Computed values

With GGA-PBEsol, we obtain for a Sn_As center (next to 4 Ga) in Al₂As₂Ga₃N₃ in R3m, #160 (12.5% Sn) (remark: doubtful) an average DOS within approximately ±0.4 eV of the Fermi level of 0.206 states/eV per atom.
Calculations on In substituting for Sc (site 1 of 3) in Sc5Ti3N8 in R-3m (10% In) with r²SCAN yield an average DOS within approximately ±0.4 eV of the Fermi level of 0.261 states/eV per atom.
Calculations on AlV₃Zr₂ in R3̄m, #166 with r2SCAN+SOC yield an average DOS within approximately ±0.4 eV of the Fermi level of 1.484 states/eV per atom.
Calculations on a Mo_W center (next to 8 V) in V₅W₄ in P3̄m1, #164 (1 in 16) with HSE12 yield an average DOS within approximately ±0.4 eV of the Fermi level of 0.701 states/eV per atom.
Calculations on PdRhTi₄ in P4/mmm, #123 with GGA-PBEsol yield an average DOS within approximately ±0.4 eV of the Fermi level of 0.715 states/eV per atom.
Calculations on a neutral Pd vacancy (6-fold site) in Ca3Pd7Ag2 in C2/m (36-atom cell) with HSE yield an average DOS within approximately ±0.4 eV of the Fermi level of 0.273 states/eV per atom.
Calculations on a V_Al⁰ center (site 1 of 3) in Al₅PRu₆ in Immm, #71 (24-atom cell) with optB88-vdW yield an average DOS within approximately ±0.4 eV of the Fermi level of 0.726 states/eV per atom.
With GGA-PBEsol, we obtain for an Ir_V center in D022 Pt₃V in I4/mmm, #139 (20% Ir) an average DOS within approximately ±0.4 eV of the Fermi level of 0.919 states/eV per atom, a total magnetization of the cell of 0.000 μ_B, a largest local magnetic moment (spin contribution) of 0.000 μ_B and a degree of spin polarisation around EF of 8.05 %.